{"formula": "Co1 Ru1 Si2 (100)", "sg": "P21, no. 4", "case": "thickness t = 9.1 Å", "xc": "r2SCAN", "electronic density of states near the Fermi level (within about 0.2 eV) [states/eV per atom]": 0.409, "spin polarisation in the vicinity of the Fermi level [%]": 5.23, "largest on-site spin moment [μ_B]": 0.594}